First-principles data

According to r2SCAN, Mg2Au3Zn2 in Cmmm has a plasma frequency of 7.55 eV, a rms Fermi velocity of 12.2 ×10⁵ m/s, a resistivity times mean free path of 11.0 ×10⁻¹⁶ Ω m², a lowest plasma frequency of 7.10 eV, a highest plasma frequency of 8.09 eV and a resistivity times mean free path along best axis of 9.58 ×10⁻¹⁶ Ω m².
At the r2SCAN level, MnAu$_5$Zn$_4$ in P4/mmm, tetragonal shows a plasma frequency of 7.61 eV, a rms Fermi velocity of 11.3 ×10⁵ m/s, a resistivity times mean free path of 10.1 ×10⁻¹⁶ Ω m², a lowest plasma frequency of 6.92 eV, a highest plasma frequency of 7.93 eV and a resistivity times mean free path along best axis of 9.10 ×10⁻¹⁶ Ω m².
At the r2SCAN level, Sc$_2$CuSi in P2$_1$/m, monoclinic shows a plasma frequency of 2.66 eV, a rms Fermi velocity of 2.83 ×10⁵ m/s, a resistivity times mean free path of 21.0 ×10⁻¹⁶ Ω m², a lowest plasma frequency of 2.20 eV, a highest plasma frequency of 3.06 eV and a resistivity times mean free path along best axis of 17.0 ×10⁻¹⁶ Ω m².
According to r2SCAN, Ti5MoGa3 in P63/mcm has a plasma frequency of 1.79 eV, a rms Fermi velocity of 1.78 ×10⁵ m/s, a resistivity times mean free path of 30.4 ×10⁻¹⁶ Ω m², a lowest plasma frequency of 1.66 eV, a highest plasma frequency of 2.03 eV and a resistivity times mean free path along best axis of 23.7 ×10⁻¹⁶ Ω m².
At the r2SCAN level, RuPt2 in Immm shows a plasma frequency of 6.78 eV, a rms Fermi velocity of 4.61 ×10⁵ m/s, a resistivity times mean free path of 5.57 ×10⁻¹⁶ Ω m², a lowest plasma frequency of 6.39 eV, a highest plasma frequency of 7.47 eV and a resistivity times mean free path along best axis of 4.67 ×10⁻¹⁶ Ω m².
At the r2SCAN level, BaAl$_2$Sn$_2$ in Pnma, orthorhombic shows a plasma frequency of 1.75 eV, a rms Fermi velocity of 5.01 ×10⁵ m/s, a resistivity times mean free path of 85.0 ×10⁻¹⁶ Ω m², a lowest plasma frequency of 1.16 eV, a highest plasma frequency of 2.43 eV and a resistivity times mean free path along best axis of 47.3 ×10⁻¹⁶ Ω m².
According to r2SCAN, La$_2$Pd$_3$ZnAs$_4$ in P$\bar{4}$m2, tetragonal has a plasma frequency of 3.20 eV, a rms Fermi velocity of 4.33 ×10⁵ m/s, a resistivity times mean free path of 22.8 ×10⁻¹⁶ Ω m², a lowest plasma frequency of 2.17 eV, a highest plasma frequency of 3.61 eV and a resistivity times mean free path along best axis of 18.6 ×10⁻¹⁶ Ω m².
At the r2SCAN level, Pt$_7$InSi$_2$ in I4/mmm, tetragonal shows a plasma frequency of 4.43 eV, a rms Fermi velocity of 6.47 ×10⁵ m/s, a resistivity times mean free path of 17.5 ×10⁻¹⁶ Ω m², a lowest plasma frequency of 4.26 eV, a highest plasma frequency of 4.76 eV and a resistivity times mean free path along best axis of 14.1 ×10⁻¹⁶ Ω m².
According to r2SCAN, Sc$_2$MgGaN in P4/mmm, tetragonal has a plasma frequency of 1.26 eV, a rms Fermi velocity of 3.82 ×10⁵ m/s and a resistivity times mean free path of 148 ×10⁻¹⁶ Ω m².
According to r2SCAN, Y$_5$Sn$_3$Se in P6$_3$/mcm, hexagonal has a plasma frequency of 1.55 eV, a rms Fermi velocity of 2.20 ×10⁵ m/s, a resistivity times mean free path of 49.1 ×10⁻¹⁶ Ω m², a lowest plasma frequency of 1.49 eV, a highest plasma frequency of 1.68 eV and a resistivity times mean free path along best axis of 37.6 ×10⁻¹⁶ Ω m².
According to r2SCAN, HfCoSi in P4/nmm, tetragonal has a plasma frequency of 3.50 eV, a rms Fermi velocity of 3.05 ×10⁵ m/s, a resistivity times mean free path of 13.5 ×10⁻¹⁶ Ω m², a lowest plasma frequency of 3.16 eV, a highest plasma frequency of 3.66 eV and a resistivity times mean free path along best axis of 12.1 ×10⁻¹⁶ Ω m².
According to r2SCAN, Sc3AlN in Cmmm has a plasma frequency of 2.22 eV, a rms Fermi velocity of 2.51 ×10⁵ m/s, a resistivity times mean free path of 26.2 ×10⁻¹⁶ Ω m², a lowest plasma frequency of 1.54 eV, a highest plasma frequency of 2.71 eV and a resistivity times mean free path along best axis of 17.2 ×10⁻¹⁶ Ω m².
According to r2SCAN, Fe$_4$Rh in R$\bar{3}$m, rhombohedral has a plasma frequency of 5.44 eV, a rms Fermi velocity of 6.07 ×10⁵ m/s, a resistivity times mean free path of 12.2 ×10⁻¹⁶ Ω m², a lowest plasma frequency of 5.37 eV, a highest plasma frequency of 5.47 eV and a resistivity times mean free path along best axis of 11.8 ×10⁻¹⁶ Ω m².
According to r2SCAN, Ca$_2$Ir$_3$Al$_9$ in Cmcm, orthorhombic has a plasma frequency of 3.35 eV, a rms Fermi velocity of 4.76 ×10⁵ m/s, a resistivity times mean free path of 22.3 ×10⁻¹⁶ Ω m², a lowest plasma frequency of 2.44 eV, a highest plasma frequency of 3.74 eV and a resistivity times mean free path along best axis of 18.7 ×10⁻¹⁶ Ω m².
According to r2SCAN, ScMn2B6 in Immm has a plasma frequency of 2.76 eV, a rms Fermi velocity of 3.45 ×10⁵ m/s, a resistivity times mean free path of 23.9 ×10⁻¹⁶ Ω m², a lowest plasma frequency of 2.40 eV, a highest plasma frequency of 2.93 eV and a resistivity times mean free path along best axis of 19.6 ×10⁻¹⁶ Ω m².
At the r2SCAN level, Y4CoGa12 in Im-3m shows a plasma frequency of 3.73 eV, a rms Fermi velocity of 6.37 ×10⁵ m/s and a resistivity times mean free path of 23.7 ×10⁻¹⁶ Ω m².
At the r2SCAN level, ordered Zr$_{0.5}$Ti$_{0.5}$ in Amm2, orthorhombic shows a plasma frequency of 2.31 eV, a rms Fermi velocity of 2.27 ×10⁵ m/s, a resistivity times mean free path of 23.0 ×10⁻¹⁶ Ω m², a lowest plasma frequency of 2.08 eV, a highest plasma frequency of 2.47 eV and a resistivity times mean free path along best axis of 19.8 ×10⁻¹⁶ Ω m².
According to r2SCAN, Sr$_2$Pd$_4$In$_3$Ga in P$\bar{4}$m2, tetragonal has a plasma frequency of 4.69 eV, a rms Fermi velocity of 6.47 ×10⁵ m/s, a resistivity times mean free path of 15.2 ×10⁻¹⁶ Ω m², a lowest plasma frequency of 3.24 eV, a highest plasma frequency of 5.27 eV and a resistivity times mean free path along best axis of 12.0 ×10⁻¹⁶ Ω m².
At the r2SCAN level, Ag$_2$Au$_3$Zn$_2$ in Immm, orthorhombic shows a plasma frequency of 7.14 eV, a rms Fermi velocity of 11.0 ×10⁵ m/s, a resistivity times mean free path of 11.2 ×10⁻¹⁶ Ω m², a lowest plasma frequency of 6.21 eV, a highest plasma frequency of 7.80 eV and a resistivity times mean free path along best axis of 9.54 ×10⁻¹⁶ Ω m².
According to r2SCAN, Y$_2$Zn$_2$Ge$_3$ in Cmcm, orthorhombic has a plasma frequency of 2.24 eV, a rms Fermi velocity of 4.74 ×10⁵ m/s, a resistivity times mean free path of 50.8 ×10⁻¹⁶ Ω m², a lowest plasma frequency of 2.00 eV, a highest plasma frequency of 2.47 eV and a resistivity times mean free path along best axis of 43.5 ×10⁻¹⁶ Ω m².
According to r2SCAN, Nb$_2$V$_3$W$_6$ in C2/m, monoclinic has a plasma frequency of 5.11 eV, a rms Fermi velocity of 5.32 ×10⁵ m/s, a resistivity times mean free path of 11.0 ×10⁻¹⁶ Ω m², a lowest plasma frequency of 4.27 eV, a highest plasma frequency of 6.06 eV and a resistivity times mean free path along best axis of 8.24 ×10⁻¹⁶ Ω m².
At the r2SCAN level, Ni$_2$HfAl in P6$_3$/mmc, hexagonal shows a plasma frequency of 4.51 eV, a rms Fermi velocity of 4.21 ×10⁵ m/s, a resistivity times mean free path of 11.0 ×10⁻¹⁶ Ω m², a lowest plasma frequency of 3.62 eV, a highest plasma frequency of 4.89 eV and a resistivity times mean free path along best axis of 9.49 ×10⁻¹⁶ Ω m².
According to r2SCAN, Ca$_2$CoCu$_3$Ge$_4$ in P$\bar{4}$m2, tetragonal has a plasma frequency of 3.62 eV, a rms Fermi velocity of 4.81 ×10⁵ m/s, a resistivity times mean free path of 20.9 ×10⁻¹⁶ Ω m², a lowest plasma frequency of 2.14 eV, a highest plasma frequency of 4.17 eV and a resistivity times mean free path along best axis of 16.5 ×10⁻¹⁶ Ω m².
According to r2SCAN, Mg$_3$InGa$_7$ in Cmcm, orthorhombic has a plasma frequency of 4.61 eV, a rms Fermi velocity of 7.72 ×10⁵ m/s, a resistivity times mean free path of 19.0 ×10⁻¹⁶ Ω m², a lowest plasma frequency of 3.47 eV, a highest plasma frequency of 5.52 eV and a resistivity times mean free path along best axis of 13.6 ×10⁻¹⁶ Ω m².
According to r2SCAN, BiMnPtO$_6$ in P4$_2$nm, tetragonal has a plasma frequency of 0.91 eV, a rms Fermi velocity of 1.49 ×10⁵ m/s, a resistivity times mean free path of 101 ×10⁻¹⁶ Ω m², a lowest plasma frequency of 0.65 eV, a highest plasma frequency of 1.02 eV and a resistivity times mean free path along best axis of 84.7 ×10⁻¹⁶ Ω m².
At the r2SCAN level, gamma-Cu3Sn in Fm-3m shows a plasma frequency of 7.90 eV, a rms Fermi velocity of 12.7 ×10⁵ m/s and a resistivity times mean free path of 10.1 ×10⁻¹⁶ Ω m².
According to r2SCAN, Sr2Ir4ZnGe3 in P-4m2 has a plasma frequency of 3.58 eV, a rms Fermi velocity of 5.22 ×10⁵ m/s, a resistivity times mean free path of 20.4 ×10⁻¹⁶ Ω m², a lowest plasma frequency of 2.91 eV, a highest plasma frequency of 3.87 eV and a resistivity times mean free path along best axis of 17.4 ×10⁻¹⁶ Ω m².
At the r2SCAN level, Ce$_2$ScB$_6$C$_3$ in P6/mmm, hexagonal shows a plasma frequency of 3.21 eV, a rms Fermi velocity of 3.23 ×10⁵ m/s, a resistivity times mean free path of 16.6 ×10⁻¹⁶ Ω m², a lowest plasma frequency of 3.20 eV, a highest plasma frequency of 3.22 eV and a resistivity times mean free path along best axis of 16.5 ×10⁻¹⁶ Ω m².
According to r2SCAN, Hf$_4$InGeC$_2$ in P$\bar{6}$m2, hexagonal has a plasma frequency of 4.21 eV, a rms Fermi velocity of 5.77 ×10⁵ m/s, a resistivity times mean free path of 16.9 ×10⁻¹⁶ Ω m², a lowest plasma frequency of 2.97 eV, a highest plasma frequency of 4.70 eV and a resistivity times mean free path along best axis of 14.2 ×10⁻¹⁶ Ω m².
According to r2SCAN, ZrZn$_5$ in Cmmm, orthorhombic has a plasma frequency of 5.47 eV, a rms Fermi velocity of 7.19 ×10⁵ m/s, a resistivity times mean free path of 12.4 ×10⁻¹⁶ Ω m², a lowest plasma frequency of 5.13 eV, a highest plasma frequency of 6.00 eV and a resistivity times mean free path along best axis of 10.5 ×10⁻¹⁶ Ω m².
According to r2SCAN, Ca$_4$Pd$_2$N in I4/mmm, tetragonal has a plasma frequency of 2.98 eV, a rms Fermi velocity of 4.09 ×10⁵ m/s, a resistivity times mean free path of 26.7 ×10⁻¹⁶ Ω m², a lowest plasma frequency of 2.21 eV, a highest plasma frequency of 3.29 eV and a resistivity times mean free path along best axis of 22.5 ×10⁻¹⁶ Ω m².
At the r2SCAN level, Ba2InSn7 in P-4m2 shows a plasma frequency of 4.93 eV, a rms Fermi velocity of 8.55 ×10⁵ m/s, a resistivity times mean free path of 18.4 ×10⁻¹⁶ Ω m², a lowest plasma frequency of 1.60 eV, a highest plasma frequency of 5.93 eV and a resistivity times mean free path along best axis of 13.0 ×10⁻¹⁶ Ω m².